Simulation summary

Task: estimate the HSE06 on r2SCAN geometries result for a Ga atom (bonded to 4 O; 3.69 Å from the defect) at an O vacancy holding two H (charge 0; as two H on metals; the missing O was bonded to 2 Ga and 1 Zn; nearest metals Ga at 1.7 Å, Ga at 1.9 Å, Zn at 2.0 Å, Zn at 3.0 Å and Ga at 3.1 Å) in amorphous GaZnO_x (Ga/Zn = 2/1) (remark: such values missed their lab check; a learned potential made the glass).
Answer: quadrupole coupling C_Q of ⁷¹Ga -24.9 MHz

Task: estimate the r²SCAN result for a Ga atom (neighbours O at 1.87, 1.93, 2.00, 2.00 and 2.02 Å; nearest metal Ga at 2.77 Å; 2.17 Å from the defect) at an O vacancy (charge +2; the missing O was bonded to 1 In and 2 Ga; nearest metals In at 1.8 Å, Ga at 2.2 Å, Ga at 2.5 Å, In at 3.2 Å and Ga at 3.5 Å) in amorphous In-Ga-Zn-O (In:Ga:Zn = 1:4:1) (remark: such values missed their lab check; a learned potential made the glass; includes a lasting rearrangement of the glass).
Answer: quadrupole coupling C_Q of ⁷¹Ga 15.9 MHz and field-gradient asymmetry η 0.53

Q: What does HSE06 on r2SCAN geometries give for a Ga atom (bonded to 4 O at 1.82 to 1.89 Å) (the 2nd highest in coupling of 5 such) in amorphous In-Ga oxide (In:Ga = 1:5) (defect-free, quenched sample 6) (remark: such values missed their lab check; a learned potential made the glass)?
A: The quadrupole coupling C_Q of ⁷¹Ga is 11.2 MHz.

Task: estimate the HSE06 on r2SCAN geometries result for a Ga atom (bonded to 4 O; 3.93 Å from the defect) at an O vacancy (charge 0; the missing O was bonded to 2 In, 1 Ga and 1 Zn; nearest metals Zn at 1.7 Å, Ga at 2.0 Å, In at 2.4 Å, In at 2.6 Å and Ga at 3.2 Å) in amorphous In-Ga-Zn-O (In:Ga:Zn = 4:1:1) (remark: such values missed their lab check; a learned potential made the glass).
Answer: quadrupole coupling C_Q of ⁷¹Ga 28.7 MHz

Task: estimate the r²SCAN result for a Ga atom (bonded to 4 O at 1.81 to 1.86 Å) in amorphous In-Ga oxide (In:Ga = 2:1) (defect-free, quenched sample 5) (remark: such values missed their lab check; a learned potential made the glass).
Answer: quadrupole coupling C_Q of ⁷¹Ga 18.1 MHz and field-gradient asymmetry η 0.33

Task: estimate the r²SCAN result for a Ga atom (bonded to 5 O; to 6 O without the defect; 3.31 Å from the defect) at an O vacancy with one H 2.1 Å away (charge -1; as H on metal; the missing O was bonded to 3 Ga; the metals nearest to the vacant site are Ga at 1.5 Å, Ga at 1.6 Å, Ga at 2.1 Å, Ga at 3.2 Å and Zn at 3.3 Å) in amorphous GaZnO_x (Ga/Zn = 5/1) (remark: such values missed their lab check; a learned potential made the glass; metals trap two of the electrons).
Answer: quadrupole coupling C_Q of ⁷¹Ga 26.5 MHz and field-gradient asymmetry η 0.36

Q: What does HSE06 on r2SCAN geometries give for a Ga atom (bonded to 5 O; 3.71 Å from the defect) at an O vacancy (charge +2; the missing O was bonded to 2 Ga and 1 Zn; nearest metals Zn at 2.1 Å, Ga at 2.1 Å, Ga at 2.5 Å, Ga at 3.1 Å and Ga at 3.7 Å) in amorphous Ga-Zn oxide (Ga:Zn = 1:1) (remark: such values missed their lab check; a learned potential made the glass; includes a lasting rearrangement of the glass)?
A: The quadrupole coupling C_Q of ⁷¹Ga is -8.0 MHz.

Task: estimate the r²SCAN result for a Ga atom (bonded to 4 O at 1.81 to 1.88 Å) in amorphous In-Ga-Zn oxide (In:Ga:Zn = 1:2:1) (defect-free, quenched sample 8) (remark: such values missed their lab check; a learned potential made the glass).
Answer: quadrupole coupling C_Q of ⁷¹Ga 23.1 MHz and field-gradient asymmetry η 0.64

Q: What does HSE06 on r2SCAN geometries give for a Ga atom (bonded to 4 O; 3.73 Å from the defect) at an O vacancy (charge +2; the missing O was bonded to 1 In and 2 Ga; nearest metals Ga at 1.9 Å, Ga at 2.1 Å, In at 2.1 Å, In at 3.3 Å and Ga at 3.5 Å) in amorphous In-Ga-Zn oxide (In:Ga:Zn = 3:2:1) (remark: such values missed their lab check; a learned potential made the glass; includes a lasting rearrangement of the glass)?
A: The quadrupole coupling C_Q of ⁷¹Ga is -35.1 MHz.

Task: estimate the HSE06 on r2SCAN geometries result for a Ga atom (bonded to 4 O at 1.85 to 1.86 Å) in amorphous In-Ga oxide (In:Ga = 1:2) (defect-free, quenched sample 6) (remark: such values missed their lab check; a learned potential made the glass; the sign means little, as η is near 1).
Answer: quadrupole coupling C_Q of ⁷¹Ga -12.7 MHz

Task: estimate the LAK on r2SCAN geometries result for a Ga atom (with a share of the trapped electrons; neighbours O at 1.90, 1.91 and 1.94 Å; nearest metal Zn at 2.44 Å; 2.34 Å from the defect) at interstitial H (charge -1; as a hydroxyl; nearest metals Ga at 2.3 Å, Ga at 2.5 Å, Ga at 2.5 Å, Zn at 3.0 Å and Zn at 3.5 Å) in amorphous GaZnO_x (Ga/Zn = 1/2) (remark: such values missed their lab check; a learned potential made the glass; metals trap two of the electrons, and in HSE06 such forms are almost never as stable as charge +1).
Answer: quadrupole coupling C_Q of ⁷¹Ga -25.2 MHz and field-gradient asymmetry η 0.32

Task: estimate the r²SCAN result for a Ga atom (bonded to 4 O at 1.83 to 1.88 Å) in amorphous In-Ga-Zn-O (In:Ga:Zn = 1:3:2) (defect-free, quenched sample 8) (remark: such values missed their lab check; a learned potential made the glass).
Answer: quadrupole coupling C_Q of ⁷¹Ga 11.3 MHz and field-gradient asymmetry η 0.88

Q: What does r²SCAN give for a Ga atom (bonded to 4 O; 3.87 Å from the defect) at interstitial H (charge +1; as a hydroxyl; nearest metals Ga at 2.3 Å, Ga at 2.6 Å, Ga at 2.7 Å, Ga at 2.7 Å and Ga at 2.9 Å) in amorphous Ga2O3 (remark: such values missed their lab check; a learned potential made the glass)?
A: The quadrupole coupling C_Q of ⁷¹Ga is -20.3 MHz and the field-gradient asymmetry η is 0.51.

Q: What does HSE06 on r2SCAN geometries give for a Ga atom (bonded to 5 O at 1.88 to 2.10 Å) (the higher in coupling of 2 such) in amorphous In-Ga-Zn-O (In:Ga:Zn = 2:1:1) (defect-free, quenched sample 8) (remark: such values missed their lab check; a learned potential made the glass)?
A: The quadrupole coupling C_Q of ⁷¹Ga is -17.2 MHz.

Q: What does r²SCAN give for a Ga atom (bonded to 4 O; 2.82 Å from the defect) at interstitial H (charge +1; as a hydroxyl; nearest metals In at 2.5 Å, In at 2.6 Å, In at 2.7 Å, Ga at 2.8 Å and Ga at 2.8 Å) in amorphous In-Ga oxide (In:Ga = 1:1) (remark: such values missed their lab check; a learned potential made the glass; includes a lasting rearrangement of the glass)?
A: The quadrupole coupling C_Q of ⁷¹Ga is 15.6 MHz and the field-gradient asymmetry η is 0.85.

Q: What does HSE06 on r2SCAN geometries give for a Ga atom (bonded to 6 O; 3.31 Å from the defect) at interstitial H (charge -1; as H on metal; nearest metals Ga at 1.5 Å, Ga at 2.4 Å, Ga at 2.8 Å, Ga at 3.1 Å and Ga at 3.3 Å) in amorphous In-Ga-Zn oxide (In:Ga:Zn = 2:3:1) (remark: such values missed their lab check; a learned potential made the glass; usually not the lowest form at this charge; includes a lasting rearrangement of the glass)?
A: The quadrupole coupling C_Q of ⁷¹Ga is -13.4 MHz.